Calculated properties

According to PBEsol ΔSCF on r2SCAN+rVV10 geometries, a surface As atom (bonded to 3 Ga, and to Mg of the adsorbate; 0.2 Å below the adsorbate-free surface's top heavy atom) beside intact adsorbed MgCp2 on pristine GaAs(110) (adsorbate coverage of 0.74 per nm²) (remark: its lab check passed, but had no case like this; partly dissociated, with a bond stretched by over 18%; its calibration, in a metal, may not carry over) has a binding energy Eb of the arsenic 3d5/2 level with respect to the vacuum level of the surface without adsorbates (calibrated to one measured line) of 45.60 eV.
At the PBEsol ΔSCF on r2SCAN+rVV10 geometries level, an As atom (bonded to 3 H, and to Hf of the surface) of intact adsorbed AsH3 on aminated monoclinic HfO2(001) with 3.8 × 10¹⁴ cm⁻² bridging NH2 and 3.8 × 10¹⁴ cm⁻² bridging OH (adsorbate coverage of 0.95 per nm²) (remark: its lab check passed, but had no case like this; the surface is metastable, as it has a lower form; its calibration, in a metal, may not carry over) shows a binding energy Eb of the arsenic 3d5/2 level with respect to the vacuum level of the surface without adsorbates (calibrated to one measured line) of 47.71 eV.